As3Cd2PSi2 (C2) by DFT-HSE06 => calculated smallest direct gap 1.74 eV, calculated band gap including spin-orbit coupling 1.71 eV